First-principles data

crystal & symmetry & system & method & remark & formation energy [eV per atom] \\
\hline
Co2RhNi2Al5 & P4mm & - & SevenNet-l3i5 (machine-learned potential) & - & -0.74 \\
K2CdSn & Cmcm & - & GGA-PBEsol & - & -0.21 \\
Ag3 In1 Se2 & R32 & - & r²SCAN & - & -0.09 \\
Ge1 Ta1 V1 & I4/mmm & - & PET-OMat-S (machine-learned potential) & - & -0.11 \\
In1 Ru4 Sc5 & P4/mmm & - & GGA-PBEsol & - & -0.55 \\
Cu2 Ge1 Hg1 S4 & P1 & - & GGA-PBEsol & - & -0.25 \\
Co1 N2 V3 & P6$_{3}$/mmc & - & r²SCAN & doubtful & -0.81 \\
LiPO2 & P21/m & - & MACE-MPA-0+D3(BJ) (machine-learned potential) & - & -1.91 \\
ScIn2Al2As5 & R3m & - & GGA-PBEsol & - & -0.38 \\
Cu2 Ga12 La1 Sr1 & I4/mmm & - & PET-OMAD-S (machine-learned potential) & - & -0.33 \\
Se6 Ti1 Zr2 & P$\bar{3}$1m & - & r²SCAN & doubtful: it includes the strain energy of another functional's geometry & -1.47 \\
Nb1 Te3 & P2$_{1}$/m & - & TM & doubtful: it includes the strain energy of another functional's geometry & -0.39 \\
Ag2 Au1 S2 & C2/m & - & r²SCAN & - & -0.08 \\
Si4 Ta1 Ti2 W4 Zr1 & Amm2 & - & optB86b-vdW & doubtful: it includes the strain energy of another functional's geometry & -0.43 \\
TaFeRh6 & P4/mmm & - & SevenNet-l3i5 (machine-learned potential) & - & -0.32 \\
Al3 In2 N1 Sb4 & R3m & - & WC & doubtful: it includes the strain energy of another functional's geometry & 0.03 \\
Be1 Mn1 Se2 & I$\bar{4}$2d & - & GGA-PBEsol & not the ground state & -0.46 \\
Ag2 Mg1 Se3 Si1 Te1 & Cc & - & PET-OMAD-S (machine-learned potential) & - & -0.27 \\
Al4 Hf1 Ir5 & P4/mmm & - & GGA-PBEsol & - & -0.96 \\
TlSe-type InGaTe2 & I4/mcm & - & optB86b-vdW & - & -0.29 \\
MgSnSi2O6 & R-3 & - & MACE-MPA-0 (machine-learned potential) & doubtful: it includes the strain energy of another functional's geometry & -2.44 \\
Co1 Ta1 & P4/nmm & - & SCAN+rVV10 & doubtful: a missing or small moment may come from starting with too little spin, or none & 0.01 \\
Al2 La1 Sn1 Zn1 & I4mm & - & HSE & doubtful: it includes the strain energy of another functional's geometry & -0.42 \\
Ca3Cu7MgZn & R-3m & R-3m order with 100% unlike pairs & vdW-DF3-opt1 & doubtful: it includes the strain energy of another functional's geometry & -0.15 \\